First-principles data

LAK on r2SCAN geometries gives a Zn atom (bonded to 4 O; 2.72 Å from the defect) at an O vacancy (charge 0; the missing O was bonded to 2 In and 2 Zn; nearest metals In at 1.2 Å, Zn at 2.0 Å, In at 2.5 Å, Zn at 2.7 Å and Zn at 3.6 Å) in amorphous In-Zn oxide (In:Zn = 1:5) (remark: such values missed their lab check; a learned potential made the glass) an electric quadrupole interaction constant C_Q(⁶⁷Zn) of -23.7 MHz.
LAK on r2SCAN geometries predicts that a Zn atom (bonded to 4 O; 2.44 Å from the defect) at an O vacancy (charge +2; the missing O was bonded to 1 Ga and 3 Zn; nearest metals Zn at 2.3 Å, Zn at 2.4 Å, Zn at 2.7 Å, Ga at 3.0 Å and Ga at 3.5 Å) in non-crystalline Ga-Zn oxide of metal composition Ga:Zn = 1:2 (remark: such values missed their lab check; a learned potential made the glass) has an electric quadrupole interaction constant C_Q(⁶⁷Zn) of 32.6 MHz.
HSE06 on r2SCAN geometries predicts that a Zn atom (bonded to 4 O; 4.00 Å from the defect) at an O vacancy holding two H (charge +2; as one H on metal and a hydroxyl; the missing O was bonded to 4 Zn; nearest metals Zn at 1.9 Å, Zn at 2.0 Å, Zn at 2.4 Å, Zn at 2.7 Å and Zn at 3.5 Å) in non-crystalline Ga-Zn oxide of metal composition Ga:Zn = 1:5 (remark: such values missed their lab check; a learned potential made the glass) has an electric quadrupole interaction constant C_Q(⁶⁷Zn) of -22.2 MHz.
LAK on r2SCAN geometries predicts that a Zn atom (bonded to 4 O; 3.62 Å from the defect) at interstitial H (charge -1; as a hydroxyl; nearest metals Zn at 2.4 Å, In at 2.6 Å, Ga at 2.6 Å, Ga at 2.6 Å and Zn at 2.7 Å) in amorphous indium gallium zinc oxide with an atomic ratio of In:Ga:Zn = 1:3:6 (remark: such values missed their lab check; a learned potential made the glass; metals trap two of the electrons, and in HSE06 such forms are almost never as stable as charge +1) has an electric quadrupole interaction constant C_Q(⁶⁷Zn) of -29.3 MHz.
DFT-r2SCAN gives a Zn atom (bonded to 4 O; 3.19 Å from the defect) at an O vacancy with one H 2.5 Å away (charge -1; as H on metal; the missing O was bonded to 1 In and 3 Zn; the metals nearest to the vacant site are In at 1.6 Å, Zn at 1.8 Å, Zn at 1.8 Å, Zn at 2.1 Å and In at 3.4 Å) in non-crystalline In-Zn oxide of metal composition In:Zn = 1:2 (remark: such values missed their lab check; a learned potential made the glass; it may ionize in a larger cell; metals trap two of the electrons, and in HSE06 such forms are almost never as stable as charge +1) an electric quadrupole interaction constant C_Q(⁶⁷Zn) of 21.7 MHz and a η$_{Q}$ of 0.79.
DFT-r2SCAN predicts that a Zn atom (bonded to 4 O; 2.90 Å from the defect) at an O vacancy holding one H (charge -1; as H on metal; the missing O was bonded to 1 In, 1 Ga and 1 Zn; nearest metals Ga at 1.7 Å, Zn at 1.7 Å, In at 2.4 Å, Ga at 2.6 Å and In at 2.9 Å) in InGaZnO$_{4}$ in the amorphous state (remark: such values missed their lab check; a learned potential made the glass; it may ionize in a larger cell; metals trap two of the electrons, and in HSE06 such forms are almost never as stable as charge +1) has an electric quadrupole interaction constant C_Q(⁶⁷Zn) of 16.0 MHz and a η$_{Q}$ of 0.34.
DFT-r2SCAN gives a Zn atom (bonded to 4 O; 2.37 Å from the defect) at interstitial H (charge +1; as a hydroxyl; nearest metals Zn at 2.3 Å, Ga at 2.3 Å, Zn at 2.4 Å, Ga at 2.6 Å and Ga at 2.6 Å) in amorphous Ga-Zn oxide (Ga:Zn = 1:1) (remark: such values missed their lab check; a learned potential made the glass) an electric quadrupole interaction constant C_Q(⁶⁷Zn) of 27.3 MHz and a η$_{Q}$ of 0.23.
DFT-r2SCAN predicts that a Zn atom (bonded to 4 O; 3.59 Å from the defect) at an O vacancy (charge +2; the missing O was bonded to 2 Ga and 2 Zn; nearest metals Ga at 1.9 Å, Zn at 2.4 Å, Ga at 2.4 Å, Zn at 2.5 Å and Zn at 3.6 Å) in amorphous indium gallium zinc oxide with an atomic ratio of In:Ga:Zn = 2:1:3 (remark: such values missed their lab check; a learned potential made the glass; includes a lasting rearrangement of the glass) has an electric quadrupole interaction constant C_Q(⁶⁷Zn) of 18.0 MHz and a η$_{Q}$ of 0.62.
LAK on r2SCAN geometries gives a Zn atom (bonded to 4 O and 1 H; to 4 O without the defect; 2.02 Å from the defect) at interstitial H (charge -1; as H on metal; nearest metals Zn at 1.6 Å, Zn at 1.7 Å, Zn at 2.0 Å, Zn at 2.6 Å and Zn at 3.4 Å) in non-crystalline In-Zn oxide of metal composition In:Zn = 1:3 (remark: such values missed their lab check; a learned potential made the glass; usually not the lowest form at this charge) an electric quadrupole interaction constant C_Q(⁶⁷Zn) of 15.7 MHz.